Simulation summary

We ran MS2 on YLi₃As₂ (space group P3̄m1, trigonal) and found that its computed smallest direct gap is 1.329 eV.
When LiTaSe3 (space group R3c) is calculated with HISS (remark: doubtful: the cells may differ in a second way, such as a distortion that only some of them made, so their differences needn't come from the stated change), the computed smallest direct gap is 1.665 eV.
We ran LDA on PtZrTiS₆ (space group P3m1, trigonal) (remark: doubtful: the gap is so narrow that the bands may be crossed or inverted) and found that its computed smallest direct gap is 0.209 eV.
We ran GGA-PBEsol on ZrMgNa₂Te₄ (space group P2/m, monoclinic) (remark: doubtful: the gap is so narrow that the bands may be crossed or inverted) and found that its computed smallest direct gap is 0.050 eV.
When HgGaCl (space group P3m1) is calculated with HSE, the computed smallest direct gap is 2.156 eV.
When ordered Hg₀.₂Zn₀.₈Se₀.₄Te₀.₆ (space group R3m, rhombohedral) is calculated with TASK, the computed smallest direct gap is 1.153 eV.
We ran revTPSS on PtZr₂S₂Se₄ (space group P3m1, trigonal) and found that its computed smallest direct gap is 0.833 eV.
When La₂Ba₂O₅ (space group C2/m, monoclinic) (fixed Ba₂Y₂O₅ cell) is calculated with DD-r2SCANH, the computed smallest direct gap is 4.853 eV.
When hafnium germanate (space group Cmmm, orthorhombic) ((001) biaxial strain, ε_∥ = +3%, ε_⊥ = 0) is calculated with DD-r2SCANH, the computed smallest direct gap is 3.864 eV.
When BaSeS (space group Cmcm, orthorhombic) is calculated with GLLB-SC, the computed smallest direct gap is 2.352 eV.
We ran HSE12 on LuYCs₂S₄ (space group P3̄m1, trigonal) and found that its computed smallest direct gap is 4.195 eV.
When SnPb₅S₅Te (space group P3m1, trigonal) is calculated with HSE, the computed smallest direct gap is 0.858 eV.